Computed values

[r2SCAN] Y6SbAs3Se2 (space group C2): density = 5.678 g/cc, mean distance to the closest neighbouring atom = 2.888 Å, unit-cell edge length a = 7.188 Å, lattice parameter b = 12.47 Å, lattice constant c = 7.180 Å, β angle of the conventional unit cell = 109.4 °
[r2SCAN+rVV10] RbFeSe₂ (space group C2/c, no. 15), +0.8% biaxial strain in the (010) plane: highest spin moment of any atom = 3.499 μ_B [measured: unstrained RbFeSe2 (C2/c): ordered moment = 2.66 μB (for Fe, moment perpendicular to chain)]
[PBEsol] ZrVN2 (space group P-6): lowest q = 0 optical phonon frequency ν_opt (minus sign if imaginary) = 182.4 cm^-1, basal-plane resistivity due to electron-phonon scattering at 300 K = 79.17 micro-ohm cm, ρph(300 K) along c = 94.78 micro-ohm cm, total EPC strength λ = 0.448, conduction-electron mean free path at 300 K = 3.052 nm
[revTPSS] RhPdO2 (space group R-3m): DOS near EF (about ±0.2 eV) = 0.151 states/eV per atom, ⟨vF⟩ = 5.791 10⁵ m/s
[r2SCAN] Ba₂ZrGeO₆ (space group Fm3̄m, no. 225), on the lattice of Ba2ZrSnO6: mean distance to the closest neighbouring atom = 2.206 Å, mean bond length between the Ge site and its 6 nearest neighbours = 2.000 Å
[r2SCAN] Ca₂ZnTe₂S (space group Immm, no. 71): formation enthalpy = -1.45 eV atom⁻¹
[r2SCAN] LuMoO4Cl (space group P-1): cell volume per atom = 16.7 Å^3/atom
[PBEsol] MgZnO2 (space group P3m1), +4.5% uniaxial strain along [0001]: cell volume per atom = 12.0 Å^3/atom